Calculated properties

VNbP in Pnma, no. 62, S at infinite dilution by r²SCAN (remark: it replaces P) → dissolution energy at saturation 0.59 eV, ΔV -0.8 Å³ per solute atom
ScB12 in Fm-3m, dilute O solute on B's site by r²SCAN → dissolution energy at saturation 4.93 eV, ΔV -2.3 Å³ per solute atom, maximum binding energy between the solute and a neighbouring vacancy 1.52 eV
ThAuSi in P-6m2, dilute P solute by r²SCAN (remark: it replaces Si) → dissolution energy at saturation 0.73 eV, ΔV -2.6 Å³ per solute atom
yttrium tetraboride in P4/mbm, no. 127, dilute O atom occupying a B lattice site by r²SCAN → dissolution energy at saturation 4.82 eV, ΔV 4.1 Å³ per solute atom